{"compound": "cubic Cs₂GeF₆", "space_group": "Fm-3m", "method": "PBEsol", "mean electron mass [electron masses]": 0.63}
{"compound": "monoclinic ordered W₀.₇₅Mo₀.₂₅O₃", "space_group": "Cm", "method": "mBJ", "remark": "doubtful", "mean electron mass [electron masses]": 0.54}
{"compound": "orthorhombic ordered Ge₀.₅Sn₀.₅O₂", "space_group": "Cmmm", "method": "PW91", "mean electron mass [electron masses]": 0.17}
{"compound": "trigonal Ga₅AlN₆", "space_group": "P31m", "method": "r²SCAN", "mean electron mass [electron masses]": 0.20}
{"compound": "Ge3Hf3N8", "space_group": "Pm", "method": "PBE", "mean electron mass [electron masses]": 0.44}
{"compound": "rhombohedral ordered ScIn₀.₅Ga₀.₅Se₃", "space_group": "R3", "method": "PBE", "mean electron mass [electron masses]": 0.44}
{"compound": "monoclinic ordered CdSe₀.₄Te₀.₆", "space_group": "Cm", "method": "WC", "mean electron mass [electron masses]": 0.05}
{"compound": "tetragonal ordered Zr₀.₇₅Ti₀.₂₅O₂", "space_group": "P4/mmm", "method": "PBEsol", "remark": "doubtful", "mean electron mass [electron masses]": 1.43}
{"compound": "monoclinic ordered Ta₁.₅Nb₀.₅O₅", "space_group": "Pm", "system": "+1.2% biaxial strain in the (001) plane", "method": "LDA", "mean electron mass [electron masses]": 0.70}
{"compound": "monoclinic ordered CuCl₀.₂₅I₀.₇₅", "space_group": "Cm", "system": "at 0.5 GPa", "method": "PBEsol", "mean electron mass [electron masses]": 0.18}
{"compound": "monoclinic MgZn₅O₆", "space_group": "Cm", "system": "-1.2% uniaxial strain along [100]", "method": "PBE", "mean electron mass [electron masses]": 0.19}
{"compound": "orthorhombic InI", "space_group": "Cmcm", "system": "+0.8% uniaxial strain along [010]", "method": "PBEsol", "mean electron mass [electron masses]": 0.18}
{"compound": "CsKAu2", "space_group": "P4/mmm", "method": "r²SCAN", "mean electron mass [electron masses]": 0.29}
{"compound": "orthorhombic K₂S", "space_group": "Pnma", "method": "PBEsol", "mean electron mass [electron masses]": 0.31}
{"compound": "defect chalcopyrite CdIn2Te4", "space_group": "I-4", "system": "+1.6% uniaxial strain along [001], other dimensions held", "experimental value": "unstrained CdIn2Te4 (I-4): electron mass = 0.15 m_e (approximate, thermoelectric power)", "method": "PBE", "mean electron mass [electron masses]": 0.09}
{"compound": "monoclinic ordered Al₀.₅Sc₀.₂₅In₀.₂₅N", "space_group": "P2/m", "system": "+0.8% uniaxial strain along [001]", "method": "SCAN", "remark": "doubtful", "mean electron mass [electron masses]": 0.58}
{"compound": "double perovskite Ca₂TiSiO₆", "method": "PBEsol", "mean electron mass [electron masses]": 0.97}
{"compound": "2H-CuInO₂", "space_group": "P6₃/mmc", "system": "-0.8% biaxial strain in the (11-20) plane", "method": "PBEsol", "mean electron mass [electron masses]": 0.51}
{"compound": "monoclinic Ga₂Al₂GeO₈", "space_group": "C2/m", "system": "at 1.5 GPa", "method": "PBEsol", "mean electron mass [electron masses]": 0.34}
{"compound": "monoclinic SnZnSi₂O₆", "space_group": "C2/c", "system": "+2.25% biaxial strain in the (100) plane", "method": "r²SCAN", "mean electron mass [electron masses]": 1.11}
{"compound": "α-Si₃N₄", "system": "-1% biaxial strain in the (0001) plane", "experimental value": "Si3N4 (amorphous): electron mass = 0.5 m_e (film, approximate value)", "method": "PBE", "mean electron mass [electron masses]": 0.71}
{"compound": "BiSbSe₃", "system": "atomically thin sheet", "method": "PBEsol", "mean electron mass [electron masses]": 0.11}
{"compound": "orthorhombic CsGeI₂Br", "space_group": "Pmmm", "system": "-2% uniaxial strain along [100]", "method": "PBE", "remark": "doubtful", "mean electron mass [electron masses]": 0.21}
{"compound": "3R-GaSe", "system": "-1% biaxial strain in the (0001) plane", "experimental value": "unstrained GaSe (phase not stated): electron mass = 0.17 m_e (in the basal plane, direct-gap conduction band minimum)", "method": "r²SCAN", "remark": "doubtful", "mean electron mass [electron masses]": 0.33}